nickel on Ru sites in the RuAl(110) / N-terminated TiN(111) coincidence interface (Γ = 1/1.64 atoms/nm², 13:21 interface supercell, twisted by 11.3°, TiN lattice strained 1.7% and -1.2%) was studied in DFT (PBEsol) (remark: not checked against measurements; an idealized interface, with no sites tried inside the TiN), where its ΔE_seg for the lowest-energy segregation site, bulk RuAl substitutional reference (negative = attractive) equals -0.41 eV.